Calculations on tetragonal In2BiP (indium bismuth phosphide) [I-42d] with r2SCAN+rVV10 yield a phonon mean-free-path at a normalised accumulated thermal conductivity of 0.5 at 300 K (Peierls–Boltzmann equation, r²SCAN) of 130.9 nm and a τ_4ph⁻¹/τ_tot⁻¹ for heat-carrying modes (r2SCAN-BTE, T = 300 K) of 23.2 %.
With r2SCAN+rVV10, we obtain for monoclinic AgGeAs [C2] a phonon mean-free-path at a normalised accumulated thermal conductivity of 0.5 at 300 K (Peierls–Boltzmann equation, r²SCAN) of 49.0 nm and a τ_4ph⁻¹/τ_tot⁻¹ for heat-carrying modes (r2SCAN-BTE, T = 300 K) of 19.0 %.
Calculations on rhombohedral Mn3WO6 (manganese tungsten oxide) [R-3] with r²SCAN yield a phonon mean-free-path at a normalised accumulated thermal conductivity of 0.5 at 300 K (Peierls–Boltzmann equation, r²SCAN) of 15.0 nm and a τ_4ph⁻¹/τ_tot⁻¹ for heat-carrying modes (r2SCAN-BTE, T = 300 K) of 12.0 %.
Calculations on orthorhombic Nb3GaN (niobium gallium nitride) [Cmcm] with r²SCAN yield a phonon mean-free-path at a normalised accumulated thermal conductivity of 0.5 at 300 K (Peierls–Boltzmann equation, r²SCAN) of 35.4 nm, a τ_4ph⁻¹/τ_tot⁻¹ for heat-carrying modes (r2SCAN-BTE, T = 300 K) of 5.8 % and a r2SCAN gain in phonon thermal conductivity at 300 K with all elements monoisotopic of 1.02 %.
Calculations on rhombohedral Sn3Se4 (tin selenide) [R-3m] with r2SCAN+rVV10 yield a phonon mean-free-path at a normalised accumulated thermal conductivity of 0.5 at 300 K (Peierls–Boltzmann equation, r²SCAN) of 12.9 nm and a τ_4ph⁻¹/τ_tot⁻¹ for heat-carrying modes (r2SCAN-BTE, T = 300 K) of 8.4 %.
With r²SCAN, we obtain for monoclinic Gd2MoO6 a phonon mean-free-path at a normalised accumulated thermal conductivity of 0.5 at 300 K (Peierls–Boltzmann equation, r²SCAN) of 26.4 nm and a τ_4ph⁻¹/τ_tot⁻¹ for heat-carrying modes (r2SCAN-BTE, T = 300 K) of 4.7 %.
With r²SCAN, we obtain for Pb2Tm6MnS14 [P3] a phonon mean-free-path at a normalised accumulated thermal conductivity of 0.5 at 300 K (Peierls–Boltzmann equation, r²SCAN) of 14.1 nm and a τ_4ph⁻¹/τ_tot⁻¹ for heat-carrying modes (r2SCAN-BTE, T = 300 K) of 13.3 %.
Calculations on orthorhombic Gd5Y3O12 (gadolinium yttrium oxide) [I2_12_12_1] with r²SCAN yield a phonon mean-free-path at a normalised accumulated thermal conductivity of 0.5 at 300 K (Peierls–Boltzmann equation, r²SCAN) of 141.9 nm and a τ_4ph⁻¹/τ_tot⁻¹ for heat-carrying modes (r2SCAN-BTE, T = 300 K) of 2.1 %.
With r²SCAN, we obtain for monoclinic strontium gallate [P2_1/c] a phonon mean-free-path at a normalised accumulated thermal conductivity of 0.5 at 300 K (Peierls–Boltzmann equation, r²SCAN) of 23.6 nm and a τ_4ph⁻¹/τ_tot⁻¹ for heat-carrying modes (r2SCAN-BTE, T = 300 K) of 13.7 %.
With r2SCAN+rVV10, we obtain for trigonal Ge2Te3 [P-31m] a phonon mean-free-path at a normalised accumulated thermal conductivity of 0.5 at 300 K (Peierls–Boltzmann equation, r²SCAN) of 30.1 nm and a τ_4ph⁻¹/τ_tot⁻¹ for heat-carrying modes (r2SCAN-BTE, T = 300 K) of 6.0 %.
With r²SCAN, we obtain for orthorhombic KCuScTe3 (potassium copper scandium telluride) [Cmcm] a phonon mean-free-path at a normalised accumulated thermal conductivity of 0.5 at 300 K (Peierls–Boltzmann equation, r²SCAN) of 8.1 nm and a τ_4ph⁻¹/τ_tot⁻¹ for heat-carrying modes (r2SCAN-BTE, T = 300 K) of 15.9 %.
With r2SCAN+rVV10, we obtain for chalcopyrite CdSnAs2 [I-42d] a phonon mean-free-path at a normalised accumulated thermal conductivity of 0.5 at 300 K (Peierls–Boltzmann equation, r²SCAN) of 225.0 nm, a τ_4ph⁻¹/τ_tot⁻¹ for heat-carrying modes (r2SCAN-BTE, T = 300 K) of 21.7 % and a ΔκL/κL from natural to isotopically pure composition (r2SCAN+vdW, 300 K) of 1.3 %.
With r²SCAN, we obtain for trigonal Ti8In4BN3 [P-3m1] a phonon mean-free-path at a normalised accumulated thermal conductivity of 0.5 at 300 K (Peierls–Boltzmann equation, r²SCAN) of 26.9 nm and a τ_4ph⁻¹/τ_tot⁻¹ for heat-carrying modes (r2SCAN-BTE, T = 300 K) of 6.2 %.
With r²SCAN, we obtain for Mn2AlCr3Se8 [R-3m] a phonon mean-free-path at a normalised accumulated thermal conductivity of 0.5 at 300 K (Peierls–Boltzmann equation, r²SCAN) of 102.1 nm and a τ_4ph⁻¹/τ_tot⁻¹ for heat-carrying modes (r2SCAN-BTE, T = 300 K) of 4.7 %.
With r²SCAN, we obtain for rhombohedral Ni2FeSbO6 [R3] a phonon mean-free-path at a normalised accumulated thermal conductivity of 0.5 at 300 K (Peierls–Boltzmann equation, r²SCAN) of 72.1 nm and a τ_4ph⁻¹/τ_tot⁻¹ for heat-carrying modes (r2SCAN-BTE, T = 300 K) of 3.4 %.
With r²SCAN, we obtain for orthorhombic Ca2Ga2O5 (calcium gallium oxide) [Pbca] a phonon mean-free-path at a normalised accumulated thermal conductivity of 0.5 at 300 K (Peierls–Boltzmann equation, r²SCAN) of 35.3 nm and a τ_4ph⁻¹/τ_tot⁻¹ for heat-carrying modes (r2SCAN-BTE, T = 300 K) of 11.7 %.
With r2SCAN+rVV10, we obtain for InGeTe3 [P-31m] a phonon mean-free-path at a normalised accumulated thermal conductivity of 0.5 at 300 K (Peierls–Boltzmann equation, r²SCAN) of 35.5 nm and a τ_4ph⁻¹/τ_tot⁻¹ for heat-carrying modes (r2SCAN-BTE, T = 300 K) of 7.5 %.
Calculations on rhombohedral KGdTe2 (potassium gadolinium telluride) [R-3m] with r²SCAN yield a phonon mean-free-path at a normalised accumulated thermal conductivity of 0.5 at 300 K (Peierls–Boltzmann equation, r²SCAN) of 18.5 nm, a τ_4ph⁻¹/τ_tot⁻¹ for heat-carrying modes (r2SCAN-BTE, T = 300 K) of 13.6 % and a r2SCAN lattice thermal conductivity for 50 nm grains normalized to the bulk value at 300 K of 71 %.
With r²SCAN, we obtain for Y4InN3 [P63/mmc] a phonon mean-free-path at a normalised accumulated thermal conductivity of 0.5 at 300 K (Peierls–Boltzmann equation, r²SCAN) of 16.1 nm and a τ_4ph⁻¹/τ_tot⁻¹ for heat-carrying modes (r2SCAN-BTE, T = 300 K) of 4.9 %.
Calculations on monoclinic EuB2S4 [P2_1/c] with r²SCAN yield a phonon mean-free-path at a normalised accumulated thermal conductivity of 0.5 at 300 K (Peierls–Boltzmann equation, r²SCAN) of 22.0 nm and a τ_4ph⁻¹/τ_tot⁻¹ for heat-carrying modes (r2SCAN-BTE, T = 300 K) of 8.0 %.
With r2SCAN+rVV10, we obtain for CuGeAsTe [R3m] a phonon mean-free-path at a normalised accumulated thermal conductivity of 0.5 at 300 K (Peierls–Boltzmann equation, r²SCAN) of 65.0 nm and a τ_4ph⁻¹/τ_tot⁻¹ for heat-carrying modes (r2SCAN-BTE, T = 300 K) of 12.3 %.
With r²SCAN, we obtain for tetragonal Cu3InTe4 (copper indium telluride) [P-4m2] a phonon mean-free-path at a normalised accumulated thermal conductivity of 0.5 at 300 K (Peierls–Boltzmann equation, r²SCAN) of 74.5 nm and a τ_4ph⁻¹/τ_tot⁻¹ for heat-carrying modes (r2SCAN-BTE, T = 300 K) of 20.6 %.
Calculations on LiMn(PO4)(OH) [P-1] with r²SCAN yield a phonon mean-free-path at a normalised accumulated thermal conductivity of 0.5 at 300 K (Peierls–Boltzmann equation, r²SCAN) of 23.1 nm and a τ_4ph⁻¹/τ_tot⁻¹ for heat-carrying modes (r2SCAN-BTE, T = 300 K) of 9.7 %.
Calculations on orthorhombic Cd3MnTe4 (cadmium manganese telluride) [Pmm2] with r²SCAN yield a phonon mean-free-path at a normalised accumulated thermal conductivity of 0.5 at 300 K (Peierls–Boltzmann equation, r²SCAN) of 210.9 nm, a τ_4ph⁻¹/τ_tot⁻¹ for heat-carrying modes (r2SCAN-BTE, T = 300 K) of 27.3 % and a r2SCAN lattice thermal conductivity for 50 nm grains normalized to the bulk value at 300 K of 33.2 %.